gas-phase ligand exchange between TaBr5 and Al(CH3)2Cl to form TaBr4Cl and Al(CH3)2Br | collision-limit rate theory on PW6B95-D3(BJ)//ωB97X-D3(BJ) (remark: not checked against measurements; no saddle was found, and the real rate may be far lower) | log10 of the upper-bound bimolecular rate constant in cm³/(molecule·s) at 100 °C (high-pressure limit): -9.8 | log10 of the upper-bound bimolecular rate constant in cm³/(molecule·s) at 200 °C (high-pressure limit): -9.7 | log10 of the upper-bound bimolecular rate constant in cm³/(molecule·s) at 300 °C (high-pressure limit): -9.7 | log10 of the upper-bound bimolecular rate constant in cm³/(molecule·s) at 400 °C (high-pressure limit): -9.6
gas-phase dissociative ionization e⁻ + MgEt2 → MgEt⁺ + C2H5 + 2 e⁻ | PBE0-D3(BJ)//ωB97X-D3(BJ) (remark: not checked against measurements) | thermochemical threshold at 0 K: 8.66 eV
free-standing (101) slab of polar orthorhombic (Pca21) HfO2 with 6 cation layers, spontaneous polarization along c, (1×2) supercell, 1 O²⁻/73 Å² shifted from the − face to the + face | r2SCAN+rVV10 (remark: not checked against measurements) | ⟨M–O⟩ bond length of 2-coordinated O at the negative polar (P⁻) termination: 2.01 Å | average partial charge (Bader) of O with cation coordination number 2 at the negative polar surface: -1.27 e | ⟨M–O⟩ bond length of 3-coordinated O at the negative polar (P⁻) termination: 2.12 Å | average partial charge (Bader) of O with cation coordination number 3 at the negative polar surface: -1.31 e
L12 TiIr3 (space group Pm-3m) | RPBE + Boltzmann transport (remark: the same calculation in r2SCAN missed its lab check) | electron mean free path λ at 295 K, from the ρλ product and the phonon-limited resistivity: 5.89 nm | electronic mean free path at 295 K, weighted by contribution to the current: 7.19 nm
rhombohedral lanthanum aluminate (space group No. 167), substitutional N impurity at the O site (N_O), in the q = -1 charge state | r²SCAN (remark: such values missed their lab check) | O 1s ΔBE (initial state, defective minus perfect crystal, 2-atom average at 2.7 Å from the defect center): -0.18 eV | O 1s ΔBE (initial state, defective minus perfect crystal, 6-atom average at 2.8 Å from the defect center): -0.17 eV | ΔE_B(O 1s) w.r.t. perfect bulk (initial-state approx., 1 atom, 3.6 Å from defect center): -0.09 eV | ΔE_B(O 1s) w.r.t. perfect bulk (initial-state approx., 1 atom, 3.8 Å from defect center): -0.19 eV
fluorinated rutile SnO2(110), with 4.7 terminal F and 4.7 bridging F per nm², after replacing 1.6 O per nm² by 2 F each, 1.29 nm² cell | rev-vdW-DF2//r2SCAN+rVV10 (remark: a rebuilt layer, which a real surface needn't reach; sensitive to the slab's thickness) | vacuum level shift relative to the unmodified surface, referenced to the electrostatic potential deep in the slab: -0.37 eV
C adatom on Ru(0001) precovered with 9.8 CO per nm², supercell area of 1.02 nm² | rev-vdW-DF2 | smallest bond length between C of the adsorbate and Ru of the surface: 1.91 Å
WSi2 (tungsten disilicide), (3 2 -1) facet, C11b structure, unreconstructed, vicinal to (110), lowest-energy edge termination in PBEsol at midway chemical potentials, whose least coordinated atom is Si with 5 neighbours, stoichiometric | GGA-PBEsol (remark: not checked against measurements) | surface energy per unit area: 2.65 J/m2
zinc blende Ge0.5Si0.5, substitutional Ta impurity at the Ge site (Ta_Ge) | r2SCAN with HSE06 band edges | zero-phonon line energy E_ZPL for capture of a hole by the defect with charge -1: 0.55 eV | d_FC (hole capture, initial charge state -1): 0.08 eV | emission linewidth at room temperature for hole capture by the -1 charge state: 0.15 eV
4H-silicon carbide (space group No. 186), O–O defect pair (O_i–O_i), 4H polytype, charge -2, Cs symmetry, local vibrational mode: the only one found about its light atoms, an asymmetric C-O-Si stretch | HSE06 at r2SCAN's lattice | harmonic frequency ω: 1201 1/cm
the aqueous oxidation of the Al-Sb bond of Al(OH)2(H2O)-SbH2 (a cluster model of AlSb) by H2O2, 3 further explicit waters, etchant at 1 mol/L, multistep oxidation | PBE0-D3(BJ)/SMD//B3LYP-D4 (remark: this method missed its lab check; includes the metal's uptake of water; the metal may hold too few waters) | G_rel of the reactant complex (RC) at 25 °C, with the infinitely separated reactants set to zero: -11.9 kJ/mol | activation free energy from the separated reactants to the first transition state (Al–O bond formation) at 25 °C: 10.2 kJ/mol | Gibbs free energy of the first intermediate (bond intact, new non-water ligand on the metal) relative to the separated reactants at 25 °C: 9.5 kJ/mol | Gibbs free energy of TS2 (3 H transfers) relative to the separated reactants at 25 °C: 26.3 kJ/mol | G(INT2) − G(separated reactants) at 25 °C (bond intact, new non-aqua ligand on the metal): -8.1 kJ/mol | Gibbs energy of the third transition state relative to the separated reactants (Sb-O forms, Al-Sb breaks, O-O breaks and H transfer, 25 °C): 34.3 kJ/mol
one excess Sb atom in hydrogenated a-SiN at 20 at.% H, q = -1 e, Fermi level in mid-gap, arithmetic mean over the global-minimum sites of the cells | r2SCAN+rVV10 on r2SCAN geometries (remark: not checked against measurements; the glass is a bond-switching model; the guest binds to a flaw of the glass in some cells) | E_sol vs. bulk Sb: 1.55 eV | insertion energy relative to an isolated Sb atom: -1.24 eV
InGaZnO4 (R3m) containing 1.4×10²¹ cm⁻³ of Se_O defects (2.78% of O sites), crystal with Ga and Zn in separate layers, periodic array of neutral dopants, site beside 1 Ga and 3 Zn, at the undoped r2SCAN lattice, site symmetry m, no spin-orbit coupling | LAK on r2SCAN geometries (remark: not checked against measurements; another form is close in energy, and other methods may prefer it) | doped-to-undoped conduction band velocity ratio at the filling level for one electron per dopant, corrected for supercell band folding: 1 | unfolded conduction-band spectral weight at the Fermi level expected for one electron per dopant: 95 % | Se contribution to the conduction band at the energy reached by filling it with one electron per dopant: 1.7 % | projection of the pristine host conduction band onto the atom the dopant replaces, at the Fermi energy assuming one electron per dopant: 1.2 %
3-layer stack of BN in Ab Bc Ca stacking, anion positions in capital letters, lowest atomic plane first | HSE06 on r2SCAN+rVV10 geometries (remark: not checked against measurements) | energy of the valence band top at K measured from the vacuum level above: -6.398 eV | contribution of layer 1 from the bottom to the valence band maximum: 100 % | contribution of layer 2 from the bottom to the valence band maximum: 0.00 % | contribution of layer 3 from the bottom to the valence band maximum: 0.00 % | conduction band edge at M with respect to the vacuum level above the slab: -0.810 eV | CBM weight on layer 1 from the bottom: 16 %
AlHf (space group No. 63), paired Hf and Al vacancies | r2SCAN + transition-state theory with r2SCAN vibrations (remark: this method missed its lab check on diffusion in compounds; a lower path may exist) | log10 of the defect diffusion coefficient along the c axis in cm²/s at 300 °C: -10.0
HfZrO4 (space group Pc), C on O's site, polar orthorhombic phase, Hf and Zr in alternate (001) planes, charge +2, on the O site with 2 Hf at 2.12 to 2.24 Å and 2 Zr at 2.15 to 2.26 Å, atom: C with 2 O at 1.48 to 1.50 Å, 1 Hf at 2.18 Å and 2 Zr at 2.22 to 2.81 Å, part of the defect | HSE06 ΔSCF on r2SCAN geometries (remark: such values missed their lab check) | C 1s core-level shift with respect to C_O in the -2 charge state: 5.35 eV
Al0.67Sc0.33N:Ge with compensating cation vacancies, layered hexagonal with the layers fixed flat, cation-site fractions 18.8% Ge and 6.25% vacant, 0 GPa, Al20Sc16Ge9N48 quasirandom supercell, single configuration | GGA-PBEsol (remark: not checked against measurements) | a-axis length: 3.447 Å | c-axis lattice parameter: 4.326 Å
a-WO3 surface (4.1 OH nm⁻²) representing the native oxide of tungsten, reaction [C4H9S]* + MoCl5 → Cl* + [C4H9S]MoCl4 at a full inhibitor layer of butanethiol (bound by BuSH + OH* → C4H9S* + H2O; 4.1 per nm²), 1.46 nm² supercell, gas pressure 10 Pa | transition-state theory on r2SCAN+rVV10 (remark: not checked against measurements; a lower path may exist; a structure isn't fully relaxed; an unconfirmed saddle; one patch of a glass that a learned potential made; other bonds change too; with estimated vibrations) | log10(k_−1/s⁻¹) for the reverse step at 400 °C: 9.1
gaseous SiHFBr, name: bromofluorosilyl radical | binary-encounter-Bethe (BEB) theory on Hartree-Fock orbitals with an ωB97M-V threshold (remark: not checked against measurements) | total electron-impact ionization cross section Q_ion(70 eV): 7.87 Å² | total electron-impact ionization cross section Q_ion(100 eV): 7.57 Å² | total electron-impact ionization cross section Q_ion(200 eV): 5.94 Å² | total electron-impact ionization cross section Q_ion(500 eV): 3.47 Å² | total electron-impact ionization cross section Q_ion(1000 eV): 2.10 Å²
amorphous Al2O3 with 7.2 OH/nm², reaction O-H* + MoCp2H2 → O-MoH(C5H5)2* + H2 (MoCp2H2 = bis(cyclopentadienyl)dihydridomolybdenum), 1.11 nm² supercell, gas pressure 10 Pa | transition-state theory on ωB97M-V//r2SCAN+rVV10 (remark: r2SCAN+rVV10 missed its lab check on sticking probabilities; one patch of a glass that a learned potential made; the slab has a lower form; with estimated vibrations) | log10[k(250 °C)/s⁻¹] for the adsorbed precursor state reacting: -15.4
SiI4 adsorbed on Si-terminated Mo3Si(110) | optB88-vdW//rev-vdW-DF2 (remark: the same calculation in rev-vdW-DF2 missed its lab check on binding energies; some starts fell apart, so it may be short-lived) | adsorption free energy in the harmonic approximation at 200 °C and 10 Pa: -1.21 eV | adsorption free energy in the harmonic approximation at 300 °C and 10 Pa: -0.94 eV | adsorption free energy in the harmonic approximation at 400 °C and 10 Pa: -0.68 eV
gas-phase dissociative ionization e⁻ + BH(OiPr) → BH + OiPr⁺ (rearranged) + 2 e⁻ | r2SCAN-D4//ωB97X-D3(BJ) (remark: not checked against measurements) | thermochemical threshold at 0 K: 11.16 eV
ZnInGaO4 (space group R3m), Er on Ga's site, ordered model, neutral, averaged over directions | HSE06 (partly with r2SCAN force constants) + T-matrix and Boltzmann transport (remark: the same calculation in r2SCAN missed its lab check; the real, disordered material conducts heat much less well) | κ_ph (T = 300 K, n_def = 1 × 10¹⁷ cm⁻³): 25.4 W m⁻¹ K⁻¹ | phonon heat conductivity for 1 × 10¹⁸ defects per cubic centimetre at room temperature: 25.3 W m⁻¹ K⁻¹ | lattice thermal conductivity κ_l (300 K, 1e19 defects/cm³): 24.6 W m⁻¹ K⁻¹ | lattice heat conductivity for 1 × 10²⁰ defects per cubic centimetre at room temperature: 20.7 W m⁻¹ K⁻¹ | phononic thermal conductivity at room temperature with 1 × 10²¹ defects per cubic centimetre: 12.6 W m⁻¹ K⁻¹
wurtzite AlN with Er on 33.3% of the cation sites, stress-free, one quasi-random Al32Er16N48 cell, uniform polarization reversal through the layered hexagonal structure | r2SCAN+rVV10 (remark: 4f levels left out) | V_TS per cation: 24.09 Å3 | c/a (TS): 1.291 | computed band gap E_g (at the transition state): 1.83 eV
gaseous Ti(vinyl)Cl3, name: trichloro(vinyl)titanium | binary-encounter-Bethe (BEB) theory on Hartree-Fock orbitals with an ωB97M-V threshold (remark: not checked against measurements; Hartree-Fock's electronic state may differ from DFT's) | total electron-impact ionization cross section Q_ion(12 eV): 0.188 Å² | total electron-impact ionization cross section Q_ion(15 eV): 1.63 Å² | total electron-impact ionization cross section Q_ion(20 eV): 5.59 Å² | total electron-impact ionization cross section Q_ion(30 eV): 10.9 Å² | total electron-impact ionization cross section Q_ion(50 eV): 15.4 Å² | total electron-impact ionization cross section Q_ion(70 eV): 16.3 Å²
gaseous SiMe2(OSiMe3)2, name: octamethyltrisiloxane | r2SCAN-D4//ωB97X-D3(BJ) | adiabatic ionization potential: 8.64 eV
aqueous [Pt(NH3)(OH)(H2O)2]⁺, square planar, singlet | ωB97M-V/SMD//B3LYP-D4 with 12 explicit outer waters | sum of IAO charges on the outer-shell water molecules: 0.24 e
non-crystalline Hf0.5Zr0.5O2 layer over a non-crystalline SiO2 underlayer, O atom (bonded to 3 Zr at 2.04 to 2.12 Å; 1.6 Å into the amorphous Hf0.5Zr0.5O2 from the interface) in a stack | HSE (remark: one small model of the interface) | ground-state IAO charge of O: -0.78 e
reaction Al(CH3)2ClF* + TaF4* → Ta(CH3)F4* + Al(CH3)ClF* on the Al-terminated Al3Ta(110) surface | rev-vdW-DF2 (remark: this method puts whole depositions too far uphill) | reaction energy with each species adsorbed separately: -0.09 eV
orthorhombic tantalum(V) nitride, O interstitial defect (O_i), μ_O − μ_O(elemental) = -3.82 eV | r2SCAN with HSE06 band edges (remark: a lower state may be missing; not checked against measurements) | defect formation energy of the 0 charge state for E_F at the valence band edge: 3.10 eV | defect formation energy of the -2 charge state for E_F at the valence band edge: 6.37 eV | defect formation energy at mid-gap: 3.10 eV
Ge (Fd-3m) with Bi on 3.12% of the Ge sites (1.4×10²¹ cm⁻³), periodic array of neutral dopants, at the undoped r2SCAN lattice, no spin-orbit coupling, conduction band edge taken at L | HSE06 on r2SCAN geometries (remark: not checked against measurements) | height of the zone-center valley above the bottom of the conduction band in the pure host: -0.047 eV | change in Γ-valley energy upon doping, measured from the conduction band edge: 0.015 eV | energy of the Δ valley (0.81 of the way from Γ to X) above the conduction band minimum in the undoped host: 0.323 eV | doping-induced change in the Δ-valley energy (k = 0.81 ΓX) relative to the conduction band edge: -0.041 eV
Pt3Sc2Si2 (space group No. 55), structure optimized with r2SCAN, axes chosen so that b > a > c | r2SCAN + Boltzmann transport with a constant mean free path (remark: not checked against measurements) | transverse ordinary magnetoresistance Δρ/ρ_0 (three-axis mean, B × mean free path = 100 T·nm): 1.2 % | transverse ordinary magnetoresistance Δρ/ρ_0 (three-axis mean, B × mean free path = 1000 T·nm): 41 % | three-axis-averaged longitudinal orbital magnetoresistance at Bλ = 100 T·nm: 0.22 % | three-axis-averaged longitudinal orbital magnetoresistance at Bλ = 1000 T·nm: 7.6 %